Calculated properties

With a mean-field microkinetic model on r²SCAN+rVV10//rev-vdW-DF2 (worse than guessing on published processes), we obtain for thermal ALD of Ir on Ir(211) using CpIr(1,3-butadiene) and H2 (doses: 10 Pa for 2 s then 100 Pa for 10 s, with 5 s purges) (remark: this model missed its lab check; every site acts as a step edge in the model; the precursor already loosens a ligand as it lands; the model has no sink for the precursor's carbon, so any that stays limits growth; no growth of Ir; that may be false, as this functional puts deposition too far uphill) a net areal density of Ir atoms added per cycle at 100 °C of 0.027 atoms/nm².
With r²SCAN+rVV10, we obtain for the reaction Si-O + HCl → Si-Cl + H-O of one molecule with one Si-O bond in amorphous Al2SiO5 network (one typical site, d(Si–O) = 1.59 Å, ∠Si–O–Al = 143°, attacked Si coordination 4 O, leaving O coordination 1 Si + 1 Al) (remark: this method missed its lab check on reaction energies; a learned potential made the glass; the search is unsure in glasses with a metal; the molecule splits at another bond first) a Gibbs free energy of reaction at 25 °C with each gas at 1 bar of 1.98 eV, a Gibbs free energy of reaction at 400 °C with each gas at 1 bar of 2.55 eV and a Gibbs free energy of reaction at 900 °C with each gas at 1 bar of 3.29 eV.
With r²SCAN, we obtain for a Zn atom (bonded to 5 O; to 4 O without the defect; 2.53 Å from the defect) at interstitial H (charge -1; as a hydroxyl; nearest metals Ga at 2.5 Å, Zn at 2.5 Å, Zn at 2.5 Å, Ga at 3.0 Å and Ga at 3.0 Å) in Ga-Zn-O in the amorphous phase (Ga:Zn at. ratio 2:1) (remark: such values missed their lab check; a learned potential made the glass; metals trap two of the electrons; includes a lasting rearrangement of the glass) a QCC C_Q for Zn-67 of 15.1 MHz and a quadrupole asymmetry parameter η of 0.87.
Calculations on C-substituted GaAlAs2 (P-4m2, 1.56% of As atoms replaced, dopant density 3.4×10²⁰ cm⁻³) (neutral dopants arranged periodically in an ordered alloy, fixed undoped r2SCAN cell, without spin-orbit interaction) with TASK on r²SCAN geometries (remark: not checked against measurements) yield a Fermi-surface band velocity as a fraction of the undoped band's, corrected for folding by the dopant superlattice of 0.98, a retained spectral weight (unfolded band, Fermi surface) of 98 %, a fraction of the band's weight on carbon at the Fermi surface of 0.9 % and a projection of the pristine host band onto the atom the dopant replaces, at the Fermi surface of 1.2 %.
With r²SCAN+rVV10, we obtain for a bilayer of GaSe-type GaInSe2 (Se-In-Ga-Se from the bottom) on ZrSe2 with its upper layer shifted 7/12 of the cell's long diagonal from AbC CbbC stacking (stacking letters from the bottom up, uppercase anions and lowercase cations, common strained lattice, AbC AccA at a shift of 1/3) (remark: not checked against measurements) an energy relative to AbC AccA stacking of 19.61 meV per unit cell, a van der Waals gap (distance between facing atomic planes) of 3.260 Å and an electrostatic potential step Δφ across the slab (vacuum above minus below) of 284.0 mV.
With r²SCAN+rVV10, we obtain for antipolar Pbca-HfO2 with 3.12% O-site vacancies that are not charge-compensated (coherent with the polar phase's (111) plane at 0% biaxial strain, in its own energetically preferred orientation, Hf32O62 simulation cell) (remark: not checked against measurements) a film energy relative to the polar orthorhombic phase (Pca2_1) film of -19.3 meV per formula unit.
Calculations on a C atom (in C5H5Ru; bonded to H, 2 C and Ru; one of 5 alike) of the adsorbed product of the step RuCp2 → Ru(C5H5)* + C5H5* on clean Al(111) surface (coverage = 0.91/nm2) with r²SCAN ΔSCF on r²SCAN+rVV10 geometries (remark: not checked against measurements; the product may have lower forms) yield a C 1s core-level shift relative to C bonded to H, 2 C and Ru in gas-phase RuCp2 (adsorbate-free surface's work function added) of -1.33 eV, an initial-state part of the C 1s shift (relative to C bonded to H, 2 C and Ru in gaseous RuCp2, after adding the adsorbate-free surface's work function) of 0.88 eV and a final-state (screening) part of the C 1s shift (relative to C bonded to H, 2 C and Ru in gaseous RuCp2, after adding the adsorbate-free surface's work function) of -2.21 eV.
With optB88-vdW//rev-vdW-DF2, we obtain for SiH3CH3* dissociation to CH3* and SiH3* on the Si-terminated TaSi2(10-12) surface at a precoverage of 6.5 I nm⁻² (1.53 nm² of surface per periodic cell) (remark: the same calculation in rev-vdW-DF2 missed its lab check on clean surfaces' barriers; the barrier may be far too high, as the path may not begin at the reactant's lowest pose; the surface itself rearranges; the search may have missed a lower arrangement of the layer; only an estimate, as no saddle converged; the clean surface's value is doubtful) a TS energy shift, covered minus clean surface, gas-referenced of 1.37 eV.